With r2SCAN, we obtain for copper at the Σ5 (210)[001] symmetric tilt grain boundary in bcc molybdenum (Mo-site substitution at the site of greatest compression, GB area per solute 0.89 nm²) (remark: this method missed its lab check) an E_seg vs. substitutional solute in bulk Mo (E_seg < 0: segregation favored) of -0.67 eV.